Simulation summary

crystal; case; functional; remark; site-minimum formation energy, charge 0 [eV]
O vacancy in low-density a-InGaZnO4 (density 5.53 g/cm³); 168-atom cell, configuration 7, Fermi energy at the conduction band edge, ½O2 reference; HSE06; "a learned potential made the glass; not checked against measurements; corrected for the glass's own relaxation"; 2.36